Simulation summary

Compound  Space group  Method  Remark  Formation energy referenced to the I4mm phases of BaCaRuO4 and BaCaTiO4 [meV/atom]
Ba2Ca2TiRuO8  Amm2  GGA-PBE  doubtful: the cell and its end members may not have kept one structure  -5.243